compound, symmetry, system, theory, result
ordered CoAl0.75Ga0.25, "P4/mmm, #123", P = 10 GPa, PBEsol+DMFT, maximum long-time d-shell magnetic moment in the paramagnetic phase 0.147 Bohr magnetons; largest instantaneous d-electron local moment 1.322 Bohr magnetons; quasiparticle mass enhancement 1.367
Cd2PtY3, "P-3m1, #164", -, PBEsol, volume 23.1 A^3/atom